Simulation summary

Compound; Symmetry; Case; Functional; Remark; Result
InSbSeTe₂; -; ultrathin sheet, lattice parameters set to BiSbSeTe₂ values; GGA-PBE; -; "avg. NN distance rNN 2.872 Å; thickness excluding van der Waals radii 6.807 Å; mean bond length between the In site and its 6 nearest neighbours 2.942 Å"
tetragonal GeS₂; I4̄2d; ε_biax = -1.5% in the (110) plane, all other strains zero; GGA-PBEsol; -; me* 0.73 m0
trigonal ordered In₀.₅Ga₀.₅Sb; P3m1; +2% uniaxial deformation along [112̄0], cell otherwise fixed; GGA-PBEsol; without LO-TO splitting; highest phonon wavenumber at q = 0 (without LO–TO splitting) 201 cm⁻¹
trigonal Ga₂Ge₂Se₅; P3̄m1; -; MS2; -; DOS within ~0.2 eV of EF 0.161 states/eV per atom